Simulation summary

Calculations on Bi on P's site in InAl3P4 (P-43m) (an ordered alloy) with r2SCAN yield a Bader charge of the Bi atom (defect charge +1) of -1.19 e and a Bader charge of the Bi atom (defect charge 0) of -1.46 e. Calculations on an O atom (bonded to 1 In, 1 Ga and 1 Zn; 3.50 Å from the defect) at an O vacancy (charge 0; the missing O was bonded to 1 In, 2 Ga and 1 Zn; nearest metals In at 1.6 Å, Ga at 1.6 Å, Ga at 2.7 Å, Zn at 3.1 Å and Ga at 3.2 Å) in amorphous In-Ga-Zn oxide (In:Ga:Zn = 3:2:1) with HSE06 on r²SCAN geometries (remark: such values missed their lab check; a learned potential made the glass; the structure isn't a minimum in HSE06; the sign means little, as η is near 1) yield a quadrupole coupling C_Q of ¹⁷O of 4.52 MHz. Calculations on the etch step *Ga + *AsH2 + HF(g) → *Ga-F + AsH3(g) (HF turning AsH2 into AsH3; once the site has reacted with 2 HF) on bare GaAs(110) (1.35 nm² cell) with r²SCAN+rVV10 (remark: not checked against measurements; a better way to the gas may need less) yield an overall barrier (largest rise from any state to a later one, desorption included) of 1.11 eV. Calculations on the Mn<sub>Hf</sub> defect in HfSiO<sub>4</sub> (I4<sub>1</sub>/amd) (net spin moment: 4 μB for charge +1, 3 μB for charge 0) with HSE06 (remark: the spin is unsure; such barriers missed their lab check, and real ones can be far lower) yield a classical capture barrier from the configuration-coordinate curves (hole capture at charge 0) of 0.02 eV and a Marcus capture barrier (hole capture at charge 0) of 0.04 eV. Calculations on the Ga<sub>Zn</sub> defect in ordered Mg<sub>0.25</sub>Zn<sub>0.75</sub>Se (P-43m) (ordered alloy, chemical potentials referenced to the elemental phases) with HSE06 (remark: not checked against measurements) yield a formation energy with Fermi level in mid gap of 0.30 eV, a most stable charge with Fermi level in mid gap of 1 e and a formation energy with Fermi level at valence band top (charge +1) of -1.01 eV. Calculations on CH2OH adsorbed on Ru(10-15) precovered with 0.6 cymene per nm² (1.69 nm² cell, cymene: p-cymene) with r²SCAN+rVV10//rev-vdW-DF2 (remark: the same calculation in rev-vdW-DF2 missed its lab check on clean surfaces; the search may have missed a lower arrangement of the layer) yield a formation energy (against CH4(g), H2O(g) and H2(g)) of 0.32 eV. With rev-vdW-DF2, we obtain for an ordered monolayer of the sulfonic acid C18H38O3S (R-SO3H → RSO3* + H*, R = octadecyl, H* on a surface anion) on bare β-Ga<sub>2</sub>O<sub>3</sub>(010) (1.46 molecules per square nanometre, with 1 in the computational cell) a number of gauche bonds in the tails of 0 per cell, a mean number of bonds to the surface of 2 per molecule and a mean bond length from the molecule's O to the surface's Ga of 1.95 Å. With HISS, we obtain for C on O's site next to interstitial H in bixbyite In2O3 (Ia-3) (net spin 1 μB at charge +2 and 0 μB at charge +1) (remark: it has rearranged away from the named sites; one charge is never the lowest (negative U); this method missed its lab check) a transition level above valence band (+2/+1) of 2.65 eV and a transition level below conduction band (+2/+1) of 0.89 eV. Calculations on an O atom (in C9H9O3Ru; bonded to C; O-C 1.14 Å) of the adsorbed product of the step Ru(dmbd)(CO)3 → C9H9O3Ru* + H* (Ru(dmbd)(CO)3 dissociates at a C-H bond of one of the diene's methyls; dmbd = 2,3-dimethylbutadiene) on p(2×2)-O/Pt(111) (0.25 ML, fcc hollow) (adsorbed at a surface density of 0.94 × 10¹⁴ per cm²) with RPBE ΔSCF on r²SCAN+rVV10 geometries (remark: its lab check passed, but had no case like this; the program warned about the relaxation's electronic state; the product may have lower forms) yield a core-level O 1s binding energy (from the Fermi level, calibrated to one measured line) of 532.58 eV. With r2SCAN, we obtain for the C<sub>B</sub>–Mg<sub>B</sub> complex in h-BN (at the measured lattice, charge +1, C1 symmetry, local vibrational mode: the only one, mainly a stretch of N-C) (remark: may lie within the host's longitudinal optical band) a harmonic wavenumber of 1582 cm-1 and a harmonic wavenumber (¹⁵N in place of ¹⁴N at an N 1.31 Å from the defect's C) of 1569 cm-1. Calculations on a Cl atom (bonded to Si; accepting an H bond from O) of intact adsorbed Si2Cl6 on hydroxylated (-111) face of monoclinic-phase ZrO<sub>2</sub> bearing 4.5 bridging OH groups per square nanometer (adsorbed at a surface density of 0.75 × 10¹⁴ per cm²) with r²SCAN ΔSCF on r²SCAN+rVV10 geometries (remark: its lab check passed, but had no case like this; partly dissociated, with a bond stretched by over 18%; a bond of the surface opens) yield a core-level Cl 2p3/2 binding energy (from the vacuum level of the adsorbate-free surface, calibrated to one measured line) of 202.99 eV. Calculations on the Al<sub>Si</sub>–P<sub>Si</sub> complex in sinoite (Si<sub>2</sub>N<sub>2</sub>O) (charge 0, C1 symmetry, atom: the defect's P, with 1 O and 3 N as neighbours) with PBEsol at r²SCAN's lattice yield a single-atom (Einstein) wavenumber (stiffest axis, with all other atoms held) of 734 cm-1.